| Formula | Symmetry | Case | Method | Remark | Result |
|---|---|---|---|---|---|
| bare Si(100), with buckled dimers (p(2×2)) | - | one impact of a neutral 50 eV Ne atom, incident along the normal, aimed at a point 0.1 Å from the highest Si atom, on a line that passes 0.10 Å from Si at the top and 1.82 Å from Si 1.4 Å below the top, slab at 0 K, at the moment of the greatest force on the projectile | r2SCAN molecular dynamics | the pseudopotentials make the closest collision's repulsion too low; one trajectory, not a mean | force on the projectile 109.9 eV/Å; distance from the projectile to the nearest Si atom 0.98 Å; kinetic energy of the projectile 6.00 eV |
| the reaction SiH2I2* → SiH2I* + I* on Si-terminated C54-TiSi2(111) precovered with 15.4 F per nm² | - | 1.36 nm² cell | optB88-vdW//rev-vdW-DF2 | the same calculation in rev-vdW-DF2 missed its lab check on clean surfaces' barriers; the surface itself rearranges; the layer rearranges into a lower form than its reference; the layer has a lower arrangement that the search missed; counts from the reactant's rearranged layer; the top may be too high, as its layer is in a higher form than the reactant's; may include a further rebuilding of the surface | activation barrier from the adsorbed reactant 2.48 eV |
| rock salt GaN with Be on 12.5% of the cation sites and Ti on 12.5% of the cation sites | - | stress-free, one quasi-random Ga36Be6Ti6N48 cell | r2SCAN+rVV10 | the same calculation in HSE06 missed its lab check | calculated band gap (counting any defect levels) 1.87 eV |
| antiparallel bilayer of CdI2-type ZnBr2 on ZrS2 sliding from AbC AcB to AbC BaC stacking | - | sites lettered from the bottom, anions in capitals, strained to a common lattice | DFT (LDA) | not checked against measurements; the LDA lacks long-range dispersion | interlayer binding energy (in AbC AcB stacking) 9.78 meV/Å² |
| amorphous SiO2 terminated with free OH groups at 1.4 per nm² | - | etch step (*O)SiF3 + HF(g) + HF(g) → *OH + HF(g) + SiF4(g) (HF breaking the last Si-O back bond, with a second HF as the proton's relay; once the site has reacted with 2 HF), at the Si that starts bonded to F at 1.56, F at 1.57, F at 1.58 and O at 1.59 Å, whose 1.59 Å bond breaks, 1.45 nm² cell | transition-state theory on HSE06-D3(BJ)//r2SCAN+rVV10 with a CCSD(T) cluster correction | r2SCAN+rVV10 missed its lab check on barriers; a higher saddle may lie on the way; one patch of a glass that a learned potential made; one site of one small amorphous model; the surface is metastable, as it has a lower form | log10 of the rate constant of crossing the barrier in s⁻¹ (from the adsorbed state, 25 °C) -9.0; log10 of the rate constant of crossing the barrier in s⁻¹ (from the adsorbed state, 250 °C) -0.2; log10 of the rate constant of crossing the barrier in s⁻¹ (from the adsorbed state, 600 °C) 4.4 |
| N-doped InAs (F-43m, 6.25% of As sites substituted, 1.1×10²¹ cm⁻³) | - | periodic array of neutral dopants, at the undoped r2SCAN+rVV10 lattice, no spin-orbit coupling | DFT-r2SCAN | the same calculation in HSE06 missed its lab check; the doped cell's gap is inverted; the doped cell is a semimetal | calculated change in the band gap on doping (between the host-like band edges) -0.443 eV |
| shorted metal-ferroelectric-metal structure of Pca2_1 ZrO2(001) with Au(111) as top and bottom electrodes | - | 8 cation planes thick, fcc Au strained to fit the film, abrupt single-domain model, polarization counted from cubic fluorite | PBEsol on r2SCAN+rVV10 geometries | not checked against measurements; an electrode reconstructed | out-of-plane electric field in the film (negative if it opposes the polarization) 1.0 MV/cm |
| clean Ir(111) | - | ordered monolayer of C6H6O (R-OH → RO* + ½ H2, R = phenyl) | r2SCAN+rVV10 on rev-vdW-DF2 geometries | not checked against measurements; a thicker slab probably binds a little more strongly; a small difference, which magnifies errors; at one density or more, a ring has leant over, and binds through its carbons | reaction energy per added molecule (on going from 3.93 to 4.49 per nm², negative if favourable) 4.5 eV |
| α-Al2O3 | No. 167 | complex formed by a Zn dopant on an Al site and H in an interstitial position, net spin 1 μB at charge -1 and 0 μB at charge -2 | DFT-r2SCAN | one charge is never the lowest (negative U); the pair isn't bound at some charges; such values missed their lab check | emission width at 0 K (hole capture at charge -2) 0.74 eV |
| bare Ru(0001) | - | band of the antisymmetric C-H stretch of CH3 bonded to C (6 modes per cell) at the reacting site after the step SiH3(NiPr2) → SiH3* + NiPr2*, 1.0 nm² cell | r2SCAN+rVV10 | such values missed their lab check in r2SCAN+rVV10; the product may have lower forms | harmonic wavenumber of the band's lowest mode 3086 cm-1; harmonic wavenumber of the band's highest mode 3129 cm-1 |
| the gas-phase protolysis WCl4F2 + HF → WCl3F3 + HCl | - | - | transition-state theory with Eckart tunneling on PBE0-D3(BJ)//ωB97X-D3(BJ) | the same calculation in ωB97M-V missed its lab check on rates | log10 of the rate constant in cm³ molecule⁻¹ s⁻¹ (100 °C, high-pressure limit) -22.9; log10 of the rate constant in cm³ molecule⁻¹ s⁻¹ (200 °C, high-pressure limit) -20.8; log10 of the rate constant in cm³ molecule⁻¹ s⁻¹ (300 °C, high-pressure limit) -19.4; log10 of the rate constant in cm³ molecule⁻¹ s⁻¹ (400 °C, high-pressure limit) -18.4 |
| Cl/Si0.5Ge0.5(100)-(2×1) with two Cl per dimer, one on each atom | - | Mo atom (in Cl2MoO2; bonded to 2 O and 2 Cl, and to Cl of the surface) of reacted MoO2Cl2 (turned into Cl3MoO2 (with Cl from the slab, on Si)), coverage 0.82 per nm² | r2SCAN+rVV10 | one random arrangement of the alloy; other products may be lower | shortest bond length Mo-O 1.65 Å; longest bond length Mo-O 1.89 Å; shortest bond length Mo-Cl 2.26 Å; longest bond length Mo-Cl 2.29 Å; bond length Mo-Cl (to the surface) 2.36 Å; height above the adsorbate-free surface's top heavy atom 1.0 Å |